DFT results

Formula & Symmetry & Method & Remark & Enthalpy of formation [eV/atom] & observed \\
\hline
CsLiCrO3 & Cmcm & PBE+U & - & -2.0 & - \\
ZnGe2SnO5 & P3m1 & DFT-LDA & doubtful: it includes the strain energy of another functional's geometry & -1.3 & - \\
Mg2AsBr & R3m & PET-MAD-S 1.6 (machine-learned potential) & - & -1.0 & - \\
WNb$_4$CN$_4$ & P3m1 & PET-OMat-S (machine-learned potential) & - & -0.8 & - \\
Sn$_2$Ni$_3$Ag$_3$ & P$\bar{6}$m2 & DFT (r2SCAN) & - & 0.1 & - \\
TaCa$_2$O$_4$ & Cmce & DFT (PBEsol) & - & -2.9 & - \\
ordered Ta$_{1.5}$Nb$_{1.5}$Ge & R32 & DFT (PBE) & - & -0.2 & - \\
alpha-cristobalite SiO$_2$ & - & DFT (PBE) & doubtful: it includes the strain energy of another functional's geometry & -2.7 & formation enthalpy -909 kJ/mol, or -3.14 eV/atom (α-cristobalite, 298 K) \\
AgMo$_3$ & P2/m & PET-OMAD-S (machine-learned potential) & - & 0.3 & - \\
η-InCu$_2$ & - & DFT (PBEsol) & - & 0.0 & formation enthalpy -24 kJ/mol (η) \\
ReGe2 & C2/m & PET-MAD-S 1.6 (machine-learned potential) & - & 0.0 & ReGe2 (phase not stated): formation enthalpy -8.37 kJ/mol, or -0.0289 eV/atom (vapor-tension measurements) \\
Al$_3$In$_3$P$_3$Sb$_2$As & Amm2 & SCAN & doubtful: it includes the strain energy of another functional's geometry & -0.4 & - \\